First-principles data

monoclinic SiC₂O₄ (C2/c)
functional: HLE17
remark: doubtful
harmonic average of the effective mass of holes over crystal directions: 3.937 m₀

orthorhombic Co₂MoW (Cmmm), on the lattice of TaMoCo2
functional: WC
electronic DOS in a window of about ±0.2 eV centered on the Fermi energy: 0.771 states/eV per atom
Fermi velocity averaged over the Fermi surface: 3.880 10⁵ m/s
max. atomic spin moment ms: 0.000 μB

LiNi3 (Pm-3m)
functional: DFT-LDA
net magnetization: 0.0 μ_B/atom

hexagonal Ag₃Ni₂La (P6/mmm)
functional: SevenNet-l3i5 (machine-learned potential)
lowest Γ-point phonon frequency excluding acoustic modes (imaginary reported as negative): 27.20 cm⁻¹